Calculated properties

clean Mo(211), recoil ejection of Mo from the surface, kick along the outward normal to the Mo atom, which has 8 Mo-Mo bonds to the surface and is outermost, 0.97 nm² cell at 0 K by r2SCAN molecular dynamics (remark: not checked against measurements) → outward kinetic energy left to the Mo once it has escaped (estimated after a recoil of 7.444 eV) 0.31 eV, outward kinetic energy left to the Mo once it has escaped (estimated after a recoil of 9.891 eV) 2.80 eV
wurtzite aluminium nitride, native N interstitial, charge -2, spin 1/2, about Cs symmetry, nucleus: N with 4 Al at 1.75 to 1.97 Å, with the most spin by DD-PBE0 on HSE06 geometries (remark: this charge is never the stable one) → isotropic ¹⁴N hyperfine coupling a 45.2 MHz, axial ¹⁴N hyperfine coupling b (A∥ = a + 2b) 23.6 MHz, quadrupole coupling eQVzz/h of ¹⁴N 2.23 MHz, net spin on the atom (in its Voronoi cell) 0.428 electrons
amorphous InGaZnO4 of low density (4.75 g/cm³), Ga atom (neighbours O at 1.86, 1.86 and 1.86 Å; H at 1.54 Å; nearest metal Zn at 3.16 Å; 1.54 Å from the defect) at an O vacancy holding two H (charge 0; as two H on metals; the missing O was bonded to 2 In, 1 Ga and 1 Zn; nearest metals Zn at 2.0 Å, Ga at 2.4 Å, In at 2.5 Å, In at 2.5 Å and Ga at 3.3 Å) by HSE06 ΔSCF on r2SCAN geometries (remark: not checked against measurements; a learned potential made the glass) → core-level Ga 2p binding-energy shift (relative to its element's mean in the defect-free film) -0.25 eV
amorphous SiO2 after drying, with exposed, strained Si and a free OH coverage of 1.4 per nm², reaction Hf(NMe2)4 → HfC4H12N2* + C2H6N* + C2H6N* (Hf(NMe2)4 = tetrakis(dimethylamido)hafnium) at a full inhibitor layer of butanethiol (bound by BuSH → C4H9S* + H*; 0.7 per nm²), lateral cell area 1.45 nm², under 10 Pa of gas by transition-state theory on rev-vdW-DF2//r2SCAN+rVV10 (remark: not checked against measurements; an unconfirmed saddle; one patch of a glass that a learned potential made; the slab has a lower form; with estimated vibrations) → log10 of the rate constant of the reaction from the adsorbed state in s⁻¹ (250 °C) 3.2
aqueous-phase [Ce(H2PO4)(H2O)7]2+, square antiprismatic, doublet, ligand bound by 1 phosphoryl O, protonated at phosphoryl O ×2; ligand, in any protonation state: phosphate by B3LYP-D4/C-PCM with no outer waters → O-H bond length of the most positive H 0.972 Å, zero-point energy 539.9 kJ/mol, coordination number of Ce 8
N on Se's site in free-standing monolayer WSe2 (2H) under 2% biaxial compression by HSE06 → most stable charge with Fermi level in mid gap -1 e, highest stable charge 0.00 e, lowest stable charge -1 e
lutetium-doped wurtzite GaN (16.7% of cation sites), stress-free, single Ga40Lu8N48 special quasirandom structure, collective polarization reversal through the hexagonal-BN-like intermediate by r2SCAN+rVV10 (remark: not checked against measurements) → switching barrier 352.1 meV per formula unit, energy of the reversed state relative to the start, with the dopants left in place 1.5 meV per formula unit, spontaneous polarization (half the charge switched along c) 123.2 μC/cm²
CH2C(CH)OH* dissociation to CH2C(CH)O* + H* at the (111) surface of rhodium by rev-vdW-DF2 (remark: not checked against measurements) → reaction energy (each species adsorbed separately) 0.13 eV